Computed values

Pt6Ge2Si in P-6, -2.4% biaxial strain in the (11-20) plane, other dimensions held
functional: AM05
calculated bandgap: 0.00 eV

ordered Ge₀.₂₅Si₀.₇₅O₂ in No. 71, at 8 GPa
functional: MACE-MPA-0 (machine-learned potential)
lowest q = 0 optical phonon frequency ν_opt (minus sign if imaginary): 208.2 1/cm

O3 Sr1 Ti1 in No. 160
functional: PBEsol
ΔE relative to P4mm: -0.06 meV atom⁻¹

Mo3 Re1 S5 Se3 in No. 156, +2.4% [112̄0] uniaxial strain
functional: r2SCAN+rVV10
density of states within about 0.4 eV of the Fermi energy: 0.297 states/eV per atom

monoclinic ZrO₂ in No. 14, +2% biaxial strain parallel to (001)
functional: PET-OMat-S (machine-learned potential)
strain energy Es: 10.33 meV atom⁻¹
mean in-plane stress (negative in compression): 6.778 GPa

As3 Ga2 In4 Sb3 in No. 38, at 3 GPa
functional: AM05
calculated bandgap: 0.00 eV

Na2 S4 Si1 Sr1 in No. 121
functional: r2SCAN
length of lattice vector a: 7.078 Å
c-axis lattice parameter: 7.465 Å
calculated density: 2.575 g/cc
avg. NN distance rNN: 2.391 Å
measured: Na2 S4 Si1 Sr1 (trigonal, R3c): density 2.638 g/cm³ (calculated from X-ray cell)

Co2 Fe3 in No. 12, +2% biaxial strain parallel to (010)
functional: PBE
length of lattice vector a: 9.164 Å
b: 2.775 Å
c-axis lattice parameter: 6.473 Å
calculated density: 8.097 g/cc
avg. NN distance rNN: 2.466 Å
shortest center-to-vertex distance in the Co coordination polyhedron: 2.465 Å